DFT results

## Hg5SSeTe3 (Cm, #8), point defect Cl_Te (site 3 of 3), 1 of 9 replaced
r2SCAN results
remark: doubtful: the moment doesn't fit the electron count, so bands are partly filled on this k-mesh
net spin magnetic moment per cell: 0.556 Bohr magnetons
largest on-site spin moment: 0.049 Bohr magnetons

## FeIr6Pt (P4/mmm), Ru substituting for Ir (next to 2 Fe, 8 Ir and 2 Pt), 1 in 24
r2SCAN+rVV10 results
remark: doubtful: it includes the strain energy of another functional's geometry
substitutional energy: 0.01 eV

## tetragonal SiSe$_{2}$ (P$\bar{4}$m2), two-dimensional (2D) nanosheet, 1-layer-thick film
r2SCAN+D3(BJ) results
electron affinity (EA): 3.60 eV

## orthorhombic Ti$_{5}$TaAl$_{6}$ (Cmmm), neutral Ti monovacancy (next to 8 Al and 4 Ti), 36 atoms/cell
r2SCAN results
average outward movement of the atoms coordinating the defect site: -0.015 Å
maximum change in position of a host atom: 0.047 Å

## eta-carbide-type Ti$_{4}$Cu$_{2}$O, Nb substitutional on Cu, 1 out of 8
HSE06 results
near-Fermi-level density of states (DOS, window half-width ≈ 0.4 eV): 0.359 states/eV per atom
spin polarization around the Fermi energy: -2.27 %
net spin magnetic moment per cell: 7.334 Bohr magnetons
largest on-site spin moment: 0.566 Bohr magnetons

## orthorhombic Zr$_{5}$TiZn$_{6}$ (Cmmm), neutral Zr monovacancy (site 3 of 3), 36 atoms/cell
LDA results
near-Fermi-level density of states (DOS, window half-width ≈ 0.4 eV): 0.773 states/eV per atom

## monoclinic Mo$_{3}$Co$_{2}$PtAl$_{2}$ (Pm), neutral Al monovacancy (12-fold site), 32 atoms/cell
r2SCAN results
near-Fermi-level density of states (DOS, window half-width ≈ 0.4 eV): 0.682 states/eV per atom
spin polarization around the Fermi energy: -14.83 %
net spin magnetic moment per cell: 14.8 Bohr magnetons
largest on-site spin moment: 1.881 Bohr magnetons

## monoclinic K$_{2}$HgCl$_{4}$(001) surface (C2/m), 20.6 Å slab
PBEsol results
calculated min. direct gap: 2.744 eV

## monoclinic Zn$_{2}$Hg$_{2}$S$_{3}$Se (Pm)
r2SCAN results
electron effective mass: 0.09 mₑ

## monoclinic InClBr$_{2}$ (C2), two-dimensional (2D) nanosheet, 3-layer-thick film
HSE06+D3 results
calculated bandgap: 4.19 eV

## Ba$_{3}$Ag$_{5}$, (110) thin film, about 9 Å thick, with calcium in place of the outermost barium
AM05 results
vacuum work function: 2.20 eV

## hexagonal Li$_{3}$As (P6$_{3}$/mmc)
GW (G₀W₀@r2SCAN) results
calculated min. direct gap: 2.852 eV

## orthorhombic Mg$_{4}$SeTe$_{3}$ (Amm2)
GLLB-SC results
directional harmonic mean hole mass ⟨1/m$_{h}$*⟩⁻¹: 0.518 mₑ

## cubic MgSc$_{2}$Zn (Fm$\bar{3}$m)
vdW-DF results
near-Fermi-level density of states (DOS, window half-width ≈ 0.4 eV): 0.971 states/eV per atom

## rhombohedral Mg$_{3}$Ni$_{2}$In$_{2}$ (R$\bar{3}$m), neutral In monovacancy, 28 atoms/cell
r2SCAN results
average outward movement of the atoms coordinating the defect site: -0.139 Å
maximum change in position of a host atom: 0.453 Å

## monoclinic K$_{2}$Li$_{2}$RhO$_{4}$ (C2/m), Se substitutional on O (3-fold site), 1 out of 16
r2SCAN+D3(BJ) results
remark: doubtful: it includes the strain energy of another functional's geometry
substitutional energy: 2.91 eV

## La3Pd6Zn2Al (P-3m1)
PET-OMAD-S (machine-learned potential) results
c$_{11}$: 118.6 GPa
c$_{12}$: 71.69 GPa
c$_{13}$: 43.25 GPa
c$_{33}$: 83.52 GPa
c$_{44}$: -2.39 GPa

## trigonal CsPdO$_{6}$I (P312)
PBEsol+DMFT results
largest screened d-shell local moment in the paramagnetic phase: 0.000 Bohr magnetons
maximum equal-time d-shell moment: 1.112 Bohr magnetons

## monoclinic In$_{5}$AlP$_{5}$As (Cm), neutral O in an interstitial position, 36-atom host supercell, chemical potentials taken from the elemental phases
MS2 results
remark: doubtful: it includes the strain energy of another functional's geometry
defect formation energy: -2.54 eV

## orthorhombic TaNbN$_{2}$ (Imm2)
r2SCAN+rVV10 results
remark: doubtful: it includes the strain energy of another functional's geometry
ΔH$_{f}$: -1.41 eV per atom

## tetragonal Hf$_{5}$RuRh$_{4}$ (P4/mmm)
HSE06 results
remark: doubtful: it includes the strain energy of another functional's geometry
ΔH$_{f}$: -0.99 eV per atom

## VZnGa$_{2}$, (100) thin film, about 9 Å thick, with titanium in place of the outermost vanadium
PBEsol results
calculated bandgap: 0.00 eV

## tetragonal Ti$_{8}$Sn (I4/mmm), neutral C in an interstitial position, Sn-rich limit, 27-atom supercell
r2SCAN results
defect formation energy: -2.10 eV

## rhombohedral CrI$_{3}$, two-dimensional (2D) nanosheet, 1-layer-thick film
LDA results
electron affinity (EA): 4.89 eV